## AlMoSi (001) surface (I4mm, No. 107)
the study of adsorption in HSE06+D4 (starting from r2SCAN's structures) results
adsorption energy of H by HSE06+D4: -0.88 eV
adsorption energy of N by HSE06+D4: -1.46 eV
adsorption energy of H less that of N by HSE06+D4: 0.58 eV

## CuS (0001) surface (P-3m1, No. 164)
the study of adsorption in HSE06+D4 (starting from r2SCAN's structures) results
adsorption energy of H by HSE06+D4: -1.31 eV

## Cu7S4 (P-43m), (100) surface
the study of adsorption in HSE06+D4 (starting from r2SCAN's structures) results
adsorption energy of H by HSE06+D4: -0.54 eV

## ZrP2 (210) surface (Pnma, No. 62)
the study of adsorption in HSE06+D4 (starting from r2SCAN's structures) results
adsorption energy of H by HSE06+D4: -0.01 eV
adsorption energy of OH by HSE06+D4: -1.29 eV
adsorption energy of H less that of OH by HSE06+D4: 1.28 eV

## zincblende BAs (110) surface, slab: large
the study of adsorption in HSE06+D4 (starting from r2SCAN's structures) results
adsorption energy of H by HSE06+D4: -0.51 eV

## GaZnMgSr2LiN4 (101) surface (P2_1, No. 4), slab: large
the study of adsorption in HSE06+D4 (starting from r2SCAN's structures) results
remark: at this coverage
adsorption energy of H by HSE06+D4: -0.73 eV

## Sc8Hf7WN16 (R-3m), (10-14) surface
the study of adsorption in HSE06+D4 (starting from r2SCAN's structures) results
adsorption energy of H by HSE06+D4: -0.67 eV
adsorption energy of N by HSE06+D4: -1.00 eV
adsorption energy of H less that of N by HSE06+D4: 0.33 eV

## Cu7Ge (10-10) surface (P-6m2, No. 187)
the study of adsorption in HSE06+D4 (starting from r2SCAN's structures) results
adsorption energy of H by HSE06+D4: -0.28 eV
adsorption energy of S by HSE06+D4: -1.63 eV
adsorption energy of H less that of S by HSE06+D4: 1.34 eV